Simulation summary

6-atom Au cluster on the clean buckled-dimer Ge(100)-p(2×2) surface, lowest-energy geometry found, no chemical reaction with the support; r2SCAN+rVV10 (remark: this method missed its lab check; rests on an intact structure that is metastable against reacting with the surface); energy per atom relative to the bulk metal: 0.33 eV; binding energy per atom against free atoms (positive if bound): 3.49 eV; energy to split into adsorbed clusters of 4 and 2 atoms: 1.10 eV; energy to split into adsorbed clusters of 3 and 3 atoms: 1.15 eV
3-atom iridium cluster adsorbed on the (2×1)-reconstructed Si(100) surface passivated by one NH$_2$ and one H per dimer, with all NH$_2$ aligned on one side of the row, most stable structure found, including reactions with the surface; r2SCAN+rVV10 (remark: this method missed its lab check; may include a change of the surface itself; an atom lies within the surface; it reacts with the surface, and a lower structure may well be missing); energy per atom relative to the bulk metal: 1.04 eV; binding energy per atom against free atoms (positive if bound): 6.54 eV
6-atom Ru cluster on α-cristobalite SiO$_2$(101) with 4.9 F per 100 Å², lowest-energy geometry found, no chemical reaction with the support; DFT (PBEsol) (remark: the same calculation in r2SCAN+rVV10 missed its lab check; rests on an intact structure that is metastable against reacting with the surface); energy per atom relative to the bulk metal: 3.23 eV; binding energy per atom against free atoms (positive if bound): 4.54 eV; energy to split into adsorbed clusters of 4 and 2 atoms: 7.29 eV; energy to split into adsorbed clusters of 3 and 3 atoms: 6.93 eV
a 6-atom Al cluster on bare monoclinic HfO2(-111), lowest form found, unreacted with the surface; DFT (PBEsol) (remark: the same calculation in r2SCAN+rVV10 missed its lab check); energy per atom relative to the bulk metal: 0.76 eV; binding energy per atom against free atoms (positive if bound): 3.05 eV; energy to split into adsorbed clusters of 4 and 2 atoms: 1.66 eV; energy to split into adsorbed clusters of 3 and 3 atoms: 1.90 eV
supported Ir_6 cluster on a single layer of MoSe$_2$, lowest-energy geometry found, no chemical reaction with the support; DFT (PBEsol) (remark: the same calculation in r2SCAN+rVV10 missed its lab check); energy per atom relative to the bulk metal: 2.91 eV; binding energy per atom against free atoms (positive if bound): 5.46 eV; energy to split into adsorbed clusters of 3 and 3 atoms: 4.01 eV
Ti3 cluster on defective freestanding 1L-MoS$_2$, with 1 of every 16 top-face S atoms missing, lowest-energy geometry found, no chemical reaction with the support; DFT (PBEsol) (remark: the same calculation in r2SCAN+rVV10 missed its lab check; a cluster reacted with the surface in this method; the heaped form may be barely stable, or a saddle; the flat form isn't level); energy per atom relative to the bulk metal: 1.17 eV; binding energy per atom against free atoms (positive if bound): 4.66 eV